Calculated properties

| Compound | System | Theory | Remark | Result |
|---|---|---|---|---|
| gas-phase reaction ZrPh(OMe)3 → Zr(OMe)3 + Ph | - | PBE0-D3(BJ) | not checked against measurements | bond strength as the dissociation enthalpy at T = 298 K 328.1 kJ mol⁻¹; reaction entropy change at 298 K, 1 bar 179 J/(mol K) |
| bixbyite indium oxide | interstitial Na atom, in the energetically most favorable arrangement on its migration route | r2SCAN | a rival form or path lies close; not checked against measurements | relaxation volume in charge state +1 with the Fermi level at the valence band maximum 8.0 Å³; V_rel (q = +1, E_F = CBM) 13.4 Å³ |
| ZnO(10-10) (wurtzite, P6_3mc, bare surface) | ligand transfer O* + PCl3 → O-PCl2* + Cl*, which hands Cl to a top Zn atom (originally bonded to 3 O), periodic surface cell, 1.34 nm² in area | r2SCAN+rVV10 | not checked against measurements; a lower path may exist; no saddle was found | barrier height measured from the initial state of the reaction path 0.00 eV |
| amorphous Si3N4 surface with 4.3 NH2 nm⁻² and 4.3 NH nm⁻² | reaction [C5H7O2]* + TiCl4 → Cl* + [C5H7O2]TiCl3 at a full inhibitor layer of acetylacetone (enol) (bound by Hacac + NH2* → C5H7O2* + NH3; 3.4 per nm²), lateral cell area 1.16 nm², under 10 Pa of gas | transition-state theory on ωB97M-V//r2SCAN+rVV10 | not checked against measurements; a higher saddle may lie on the way; its edge-sharing tetrahedra may be unusually reactive; one patch of a glass that a learned potential made; the slab has a lower form; with estimated vibrations | k_B T² d ln k/dT for the reaction from the adsorbed state at 250 °C 3.34 eV; base-10 logarithm of the unimolecular rate constant from the adsorbed state in s⁻¹ at 250 °C -19.1; log10(k_rev/s⁻¹) at 250 °C -20.9; log10 of the reactive sticking probability at 250 °C -27.6 |